| formula | space group | system | experimental value | theory | remark | ionization energy [eV] |
|---|---|---|---|---|---|---|
| Sr2Zn3O5 | Immm | (010) surface, 8.4 Å film | - | DFT (PBEsol) | - | 4.44 |
| Cd4HgS3Se2 | R3m | (010) slab, 8.4 Å film | - | DFT (PBEsol) | - | 5.78 |
| MgZn3S3Se | P3m1 | (11-20) surface, 9.7 Å film | - | r2SCAN meta-GGA | - | 6.14 |
| K2NaScF6 (potassium sodium scandium fluoride) | - | (100) surface slab, about 12 Å thick, with Br for the outermost F | - | HSE06 hybrid DFT | - | 8.08 |
| La2WN4 (lanthanum tungsten nitride) | Fddd | (010) slab, 5.3 Å film | - | r2SCAN meta-GGA | - | 4.71 |
| Pb4SnS5 (lead tin sulfide) | I4/m | (100) slab, 13.9 Å film | - | r2SCAN meta-GGA | - | 4.33 |
| B1 AgBr | - | (110) slab, 14.0 Å film | AgBr (Fm-3m): ionisation energy 6 eV (p-type) | r2SCAN meta-GGA | - | 5.68 |
| Sb6Se2Te7 | Cm | isolated sheet, 1 layer | - | DFT-LDA | doubtful | 4.97 |
| Li2CeN2 | P-3m1 | (10-11) surface, 8.0 Å film | - | DFT (PBEsol) | - | 3.21 |
| Hg3S2Se | P3m1 | (11-20) slab, 6.3 Å film | - | rMS-RPBEl | - | 5.36 |
| Ra2TeF2 | I4/mmm | (101) slab, 8.5 Å film | - | HSEsol | - | 2.94 |
| CdSn2S3 | Imm2 | sheet, 2 layers | - | HSE06 hybrid DFT | - | 4.64 |